Simulation summary

crystal & space group & functional & result \\
\hline
tetragonal IrPd2Zn & I4/mmm, #139 & DFT (PBEsol) & V/N 14.1 A^3/atom \\
rhombohedral BaPtCuZn & R3m, #160 & TM & formation energy -0.35 eV atom⁻¹ \\